Calculated properties

amorphous InGaZnO4 (cooled at 270 K/ps), In atom (bonded to 6 O; 3.70 Å from the defect) at an O vacancy (charge +2; the missing O was bonded to 3 In and 1 Ga; nearest metals In at 2.2 Å, In at 2.3 Å, Ga at 2.3 Å, In at 2.7 Å and In at 3.4 Å)
functional: LAK on r2SCAN geometries
remark: such values missed their lab check, which had only other elements; a learned potential made the glass; the structure isn't a minimum in HSE06; the sign means little, as η is near 1
quadrupole coupling C_Q of ¹¹⁵In: 281 MHz

amorphous indium gallium oxide with an atomic In:Ga ratio of 1:1, In atom (bonded to 6 O; 3.41 Å from the defect) at interstitial H (charge +1; as a hydroxyl; nearest metals Ga at 2.5 Å, Ga at 2.7 Å, In at 2.7 Å, In at 2.7 Å and Ga at 2.8 Å)
functional: HSE06 on r2SCAN geometries
remark: such values missed their lab check, which had only other elements; a learned potential made the glass
quadrupole coupling C_Q of ¹¹⁵In: 76 MHz

amorphous multicomponent oxide with In, Ga and Zn cations in a mole ratio of 10:1:1, In atom (bonded to 6 O; 3.87 Å from the defect) at interstitial H (charge -1; as a hydroxyl; nearest metals Ga at 2.4 Å, In at 2.4 Å, Zn at 2.6 Å, In at 2.8 Å and In at 3.1 Å)
functional: HSE06 on r2SCAN geometries
remark: such values missed their lab check, which had only other elements; a learned potential made the glass; metals trap two of the electrons, and in HSE06 such forms are almost never as stable as charge +1; includes a lasting rearrangement of the glass
quadrupole coupling C_Q of ¹¹⁵In: -166 MHz

amorphous indium zinc oxide with an atomic In:Zn ratio of 1:1, In atom (bonded to 6 O at 2.15 to 2.39 Å), defect-free, quenched sample 1
functional: r²SCAN
remark: such values missed their lab check, which had only other elements; a learned potential made the glass
quadrupole coupling C_Q of ¹¹⁵In: 146 MHz
field-gradient asymmetry η: 0.42

amorphous multicomponent oxide with In, Ga and Zn cations in a mole ratio of 1:1:2, In atom (bonded to 5 O at 2.05 to 2.19 Å), defect-free, quenched sample 3
functional: r²SCAN
remark: such values missed their lab check, which had only other elements; a learned potential made the glass
quadrupole coupling C_Q of ¹¹⁵In: 261 MHz
field-gradient asymmetry η: 0.85

amorphous multicomponent oxide with In, Ga and Zn cations in a mole ratio of 5:1:6, In atom (bonded to 5 O; 3.79 Å from the defect) at an O vacancy (charge 0; the missing O was bonded to 2 In and 2 Zn; nearest metals In at 1.4 Å, Zn at 2.2 Å, Zn at 2.6 Å, Zn at 2.6 Å and In at 2.7 Å)
functional: LAK on r2SCAN geometries
remark: such values missed their lab check, which had only other elements; a learned potential made the glass
quadrupole coupling C_Q of ¹¹⁵In: 196 MHz

amorphous multicomponent oxide with In, Ga and Zn cations in a mole ratio of 5:1:3, In atom (bonded to 6 O; 3.09 Å from the defect) at interstitial H (charge -1; as a hydroxyl; nearest metals Zn at 2.6 Å, In at 2.8 Å, In at 2.9 Å, In at 3.1 Å and In at 3.1 Å)
functional: r²SCAN
remark: such values missed their lab check, which had only other elements; a learned potential made the glass; metals trap two of the electrons, and in HSE06 such forms are almost never as stable as charge +1; includes a lasting rearrangement of the glass
quadrupole coupling C_Q of ¹¹⁵In: -278 MHz
field-gradient asymmetry η: 0.48

In2O3 in the amorphous phase, In atom (bonded to 5 O; 3.10 Å from the defect) at interstitial H (charge -1; as H on metal; nearest metals In at 1.9 Å, In at 2.0 Å, In at 2.9 Å, In at 3.1 Å and In at 3.1 Å)
functional: HSE06 on r2SCAN geometries
remark: such values missed their lab check, which had only other elements; a learned potential made the glass; usually not the lowest form at this charge
quadrupole coupling C_Q of ¹¹⁵In: 332 MHz

amorphous multicomponent oxide with In, Ga and Zn cations in a mole ratio of 2:1:1, In atom (bonded to 6 O; 3.68 Å from the defect) at an O vacancy holding one H (charge -1; as H on metal; the missing O was bonded to 1 In and 2 Ga; nearest metals Ga at 1.9 Å, In at 2.0 Å, Ga at 2.7 Å, Zn at 3.1 Å and Zn at 3.3 Å)
functional: LAK on r2SCAN geometries
remark: such values missed their lab check, which had only other elements; a learned potential made the glass; it may ionize in a larger cell; metals trap two of the electrons, and in HSE06 such forms are almost never as stable as charge +1; the sign means little, as η is near 1
quadrupole coupling C_Q of ¹¹⁵In: 220 MHz

amorphous In-Ga-Zn oxide (In:Ga:Zn = 3:1:2), In atom (bonded to 5 O; 2.65 Å from the defect) at interstitial H (charge +1; as a hydroxyl; nearest metals In at 2.6 Å, In at 2.7 Å, Ga at 2.9 Å, In at 3.0 Å and Ga at 3.1 Å)
functional: HSE06 on r2SCAN geometries
remark: such values missed their lab check, which had only other elements; a learned potential made the glass
quadrupole coupling C_Q of ¹¹⁵In: -341 MHz

amorphous multicomponent oxide with In, Ga and Zn cations in a mole ratio of 4:2:3, In atom (bonded to 6 O at 2.10 to 2.29 Å), defect-free, quenched sample 1
functional: HSE06 on r2SCAN geometries
remark: such values missed their lab check, which had only other elements; a learned potential made the glass
quadrupole coupling C_Q of ¹¹⁵In: -113 MHz

amorphous In-Zn oxide (In:Zn = 5:1), In atom (bonded to 4 O at 2.02 to 2.11 Å), defect-free, quenched sample 1
functional: LAK on r2SCAN geometries
remark: such values missed their lab check, which had only other elements; a learned potential made the glass; the sign means little, as η is near 1
quadrupole coupling C_Q of ¹¹⁵In: -153 MHz

amorphous multicomponent oxide with In, Ga and Zn cations in a mole ratio of 4:1:1, In atom (bonded to 5 O at 2.08 to 2.17 Å) (the higher in coupling of 2 such), defect-free, quenched sample 2
functional: r2SCAN with semicore states
remark: such values missed their lab check, which had only other elements; a learned potential made the glass
quadrupole coupling C_Q of ¹¹⁵In: 289 MHz

amorphous indium gallium oxide with an atomic In:Ga ratio of 3:1, In atom (bonded to 5 O; to 6 O without the defect; 2.66 Å from the defect) at an O vacancy (charge +2; the missing O was bonded to 3 In and 1 Ga; nearest metals In at 2.4 Å, In at 2.4 Å, In at 2.7 Å, Ga at 3.0 Å and Ga at 3.5 Å)
functional: LAK on r2SCAN geometries
remark: such values missed their lab check, which had only other elements; a learned potential made the glass; includes a lasting rearrangement of the glass
quadrupole coupling C_Q of ¹¹⁵In: -264 MHz

amorphous In-Zn oxide (In:Zn = 1:2), In atom (with a share of the trapped electrons; neighbours O at 2.14, 2.15 and 2.17 Å; nearest metal Zn at 2.63 Å; 1.3 Å from the defect) at an O vacancy (charge 0; the missing O was bonded to 1 In and 3 Zn; nearest metals In at 1.3 Å, Zn at 1.7 Å, Zn at 2.4 Å, Zn at 2.6 Å and Zn at 3.5 Å)
functional: r²SCAN
remark: such values missed their lab check, which had only other elements; a learned potential made the glass; the sign means little, as η is near 1
quadrupole coupling C_Q of ¹¹⁵In: -314 MHz
field-gradient asymmetry η: 0.90

amorphous multicomponent oxide with In, Ga and Zn cations in a mole ratio of 1:3:6, In atom (bonded to 5 O; 3.93 Å from the defect) at an O vacancy (charge 0; the missing O was bonded to 1 Ga and 2 Zn; nearest metals Zn at 1.6 Å, Ga at 1.6 Å, Zn at 2.2 Å, Zn at 2.6 Å and Ga at 3.3 Å)
functional: r²SCAN
remark: such values missed their lab check, which had only other elements; a learned potential made the glass
quadrupole coupling C_Q of ¹¹⁵In: 149 MHz
field-gradient asymmetry η: 0.52

amorphous In-Ga-Zn oxide (In:Ga:Zn = 3:1:1), In atom (bonded to 5 O at 2.05 to 2.19 Å), defect-free, quenched sample 4
functional: LAK on r2SCAN geometries
remark: such values missed their lab check, which had only other elements; a learned potential made the glass
quadrupole coupling C_Q of ¹¹⁵In: 322 MHz

amorphous indium zinc oxide with an atomic In:Zn ratio of 2:1, In atom (bonded to 5 O at 2.10 to 2.25 Å), defect-free, quenched sample 1
functional: r²SCAN
remark: such values missed their lab check, which had only other elements; a learned potential made the glass; the sign means little, as η is near 1
quadrupole coupling C_Q of ¹¹⁵In: -183 MHz
field-gradient asymmetry η: 0.94